First-principles data

Formula; Symmetry; System; Theory; Remark; Result
K2AlH5; P4/mmm; -; DFT-PBEsol; without LO-TO splitting; maximum zone-center phonon frequency (no LO-TO splitting) 1494 cm-1
CaCsH4Rb; No. 107; +3% shear strain between [100] and [001]; PBE0; -; calculated band gap Eg 4.90 eV
ordered Sn0.5Si0.5PbO4; No. 71; on the lattice of SnGe2SiO8; DSH; -; calculated minimum direct band gap 5.118 eV
In3Ga2AlSb6; P-4m2; -; HISS; -; calculated band gap Eg 0.92 eV